Computed values

Formula & Space group & Case & Functional & Remark & Result \\
\hline
Nb2 cluster on Ir(111) & - & lowest total energy among the structures sampled, no cluster-surface reaction & DFT (PBEsol) & the same calculation in r2SCAN+rVV10 missed its lab check; the program warned about an electronic state & Eb = (E_slab + n E_atom − E_cluster/slab)/n 7.54 eV \\
amorphous Ga-Zn oxide (Ga:Zn = 1:2) & - & Zn atom (bonded to 4 O; 3.64 Å from the defect) at an O vacancy (charge 0; the missing O was bonded to 1 Ga and 2 Zn; nearest metals Zn at 1.3 Å, Ga at 1.6 Å, Zn at 2.2 Å, Zn at 3.4 Å and Ga at 3.4 Å) & r2SCAN meta-GGA & such values missed their lab check; a learned potential made the glass; the sign means little, as η is near 1 & electric quadrupole interaction constant C_Q(⁶⁷Zn) 17.9 MHz; EFG asymmetry parameter η 0.94 \\
Ga-Zn-O in the amorphous phase (Ga:Zn at. ratio 1:1) & - & O atom (bonded to 1 Ga and 3 Zn; 2.82 Å from the defect) at an O vacancy (charge 0; the missing O was bonded to 2 Ga and 1 Zn; nearest metals Zn at 1.5 Å, Ga at 1.6 Å, Ga at 2.5 Å, Zn at 3.0 Å and Ga at 3.3 Å) & LAK on r2SCAN geometries & such values missed their lab check; a learned potential made the glass; the sign means little, as η is near 1 & ¹⁷O quadrupole coupling C_Q (eQV_zz/h) -1.30 MHz \\
AbA-BcB-CaC-AbA-BcB-CaC stacked 6-layer MoSe2 & - & stacking order: bottom → top, anions: uppercase & rev-vdW-DF2 & not checked against measurements; sensitive to the choice of valence shells & interlayer E_bind (per interface) 22.61 meV/Å^2 \\
substitutional F at the O site in a-InGaZnO with In:Ga:Zn = 5:1:6 & - & O site with Ga–O = 1.84 Å and In–O = 2.06, 2.16 Å before defect formation & HISS & a learned potential made the glass; not checked against measurements; one site in one model; one of its charges may have a lower form; includes a lasting rearrangement of the glass & (1-/1+) level's depth below the conduction band minimum -0.73 eV \\
amorphous Ga-Zn oxide (Ga:Zn = 5:1) & - & O atom (neighbours Ga at 1.81 Å (which has 4 O), Ga at 1.93 Å (5 O), Zn at 1.97 Å (4 O); 2.85 Å from the defect) at an O vacancy (charge +2; the missing O was bonded to 2 Ga and 1 Zn; nearest metals Ga at 1.6 Å, Ga at 2.4 Å, Zn at 2.8 Å, Ga at 3.4 Å and Ga at 3.6 Å) & HSE06 on r2SCAN geometries & such values missed their lab check; a learned potential made the glass & ¹⁷O quadrupole coupling C_Q (eQV_zz/h) 6.61 MHz; EFG asymmetry parameter η 0.09 \\
bare Al(111) & - & reaction Si2H6 → SiH3* + SiH3* (dissociative adsorption), 1.10 nm² cell & r2SCAN+rVV10 & this method missed its lab check on barriers; a lower path may exist & forward reaction barrier from the adsorbed state 1.32 eV; transition state energy with respect to the isolated reactants 1.03 eV; energetic span of the reaction path (largest rise from any state to a later one) 1.32 eV \\
amorphous In-Zn oxide (In:Zn = 5:1) & - & O atom (bonded to 3 In and 1 Zn; 3.29 Å from the defect) at an O vacancy (charge +2; the missing O was bonded to 4 In; nearest metals In at 2.3 Å, In at 2.7 Å, In at 2.7 Å, In at 2.8 Å and In at 3.4 Å) & r2SCAN meta-GGA & not checked against measurements; a learned potential made the glass; without the cell's charged background, about 0.2 eV higher per unit of positive charge; with the core hole its sign may differ & initial-state ΔBE(O 1s) vs. the O mean in the defect-free film 0.32 eV; initial-state chemical shift of the O 1s XPS binding energy from the same atom's defect-free value 0.17 eV \\
ordered Hf0.5Zr0.5O2 & #7 & La substitutional on Hf next to H at an interstitial site, polar orthorhombic phase, Hf and Zr in alternate (001) planes, charge 0, atom: O with 1 H at 0.98 Å, 1 Hf at 2.11 Å, 1 Zr at 2.28 Å and 1 La at 2.46 Å, 1.0 Å from the defect & PBEsol ΔSCF on r2SCAN geometries & such values missed their lab check & ΔEB(O 1s) relative to the same site in the perfect lattice 2.00 eV; O 1s core-level binding energy shift relative to the average over O sites in the perfect crystal 1.77 eV \\
α-cristobalite SiO2(101) surface with 4.9 single silanol groups per nm² & - & band of the umbrella of CH3 bonded to Si (3 modes per cell) at the reacting site before the step O-SiMe3* + InMe3 → O-InMe2* + SiMe4 (earlier: SiMe3(NMe2) binds at O-H and loses NMe2 as HNMe2), A_cell = 1.6 nm² & r2SCAN+rVV10 & not checked against measurements & IR intensity per cell with the field normal to the surface 18 km/mol \\
rock-salt TiN & Fm-3m & V migration by the vacancy mechanism, path: the lowest for long-range travel, on Ti's site, paired with a vacancy of Ti & RPBE & a rival form or path lies close; not checked against measurements & minimum eigenvalue of ΔPij = Pij(saddle) − ⟨Pij(ground state)⟩, averaged over orientations, P being the elastic dipole tensor (positive for expansion) 5.2 eV; intermediate principal value of the saddle-point elastic dipole tensor relative to the orientation-averaged ground state (positive = expansive) 6.7 eV; maximum eigenvalue of the elastic dipole difference P_saddle − ⟨Pgs⟩, with ⟨ ⟩ the average over orientations (positive = expansive) 23.3 eV \\
the reaction H2O* → OH* + H* on Ru(10-15) precovered with 2.2 tmm per nm² & - & 1.35 nm² cell, tmm: trimethylenemethane & harmonic transition-state theory on RPBE//rev-vdW-DF2 & the layer rearranges into a lower form than its reference; the layer has a lower arrangement that the search missed; counts from the reactant's rearranged layer; the search may have missed a lower arrangement of the layer & log10 k_fwd (s⁻¹) at 200 °C 6.4; log10 k_fwd (s⁻¹) at 300 °C 7.5; log10 k_fwd (s⁻¹) at 400 °C 8.3 \\
an extra Ir atom in amorphous La2Hf2O7 & - & charge 0, mean over cells' lowest sites & DD-PBE0 on r2SCAN geometries & not checked against measurements; a learned potential made the glass & solution energy with a gas-phase Ir atom as reference -3.32 eV \\
orthorhombic RhSi & #62 & freestanding 0.93-nm-thick (010)-oriented thin film, 6-layer slab & r2SCAN meta-GGA & - & relaxed d_1,2 (top layer = 1) 1.367 angstrom; relaxed d_2,3 (top layer = 1) 1.608 angstrom; relaxed d_3,4 (top layer = 1) 1.515 angstrom \\
MoSSe/MoSSe bilayer whose lower layer has its Se side up and upper layer its Se side down (S-Mo-Se then Se-Mo-S from the bottom), sliding from AbA BcB to AbA CaC & - & εxx = εyy = -2%, atomic planes listed from the bottom, A/B/C for anions and a/b/c for cations & DFT-LDA & not checked against measurements & shear domain-wall energy per unit length in the FK model 1.023 eV/nm; EDW (tensile wall, FK model) 1.625 eV/nm; FK-model width of a tensile domain boundary 6.60 nm \\
aqueous species Fe(C7H4O3)(H2O)4⁺ & - & octahedral, sextet, ligand bound by 1 carboxyl O and 1 phenolic O; ligand, in any protonation state: salicylate & ωB97M-V/SMD//B3LYP-D4 with no outer waters & - & Fe–O (ligand phenolic) Wiberg bond order 0.56; Fe–O(carboxyl) Wiberg bond index 0.39; WBI_min(Fe–OH2) 0.17; Fe–H₂O Wiberg bond order (highest value) 0.20 \\